Task: estimate the vdW-DF result for a substitutional Nb impurity at the Ti site (Nb<sub>Ti</sub>) in orthorhombic hafnium titanate [Pmc2<sub>1</sub>] (1 of 4 replaced) (remark: doubtful: it includes the strain energy of another functional's geometry).
Answer: substitutional energy 1.83 eV

Q: What does r²SCAN give for KMnFeAs2 [Cmme] (remark: doubtful: it includes the strain energy of another functional's geometry)?
A: The formation energy per atom is -0.32 eV atom⁻¹.